ωB97M-V//r2SCAN+rVV10 run on aminated (001) surface of monoclinic HfO2 with bridging NH2 and OH densities of 3.8 and 3.8 nm⁻², respectively, full inhibitor layer of aniline (bound by aniline + NH2* → C6H6N* + NH3), 1.06 nm² supercell, coverage of 3.8 molecules/nm² (remark: r2SCAN+rVV10 missed its lab check on layers' densities and losses; the slab has a lower form) finished: mean reaction energy, ΔE_rxn, per molecule = -0.21 eV, adsorption reaction energy of the weakest-bound molecule in the layer (negative = exothermic) = -0.34 eV
rev-vdW-DF2//r2SCAN+rVV10 run on clean ruthenium (0001) surface, full inhibitor layer of 1,2-ethanedithiol (bound by ethanedithiol → C2H5S2* + ½ H2), 1.57 nm² supercell, coverage of 3.2 molecules/nm² (remark: r2SCAN+rVV10 missed its lab check on layers' densities and losses) finished: mean reaction energy, ΔE_rxn, per molecule = -3.10 eV, adsorption reaction energy of the weakest-bound molecule in the layer (negative = exothermic) = -2.91 eV